Calculated properties

cubic AlPdHf [F-43m, no. 216], (1 1 0) facet, 4.3 Å film / LDA / work function 4.20 eV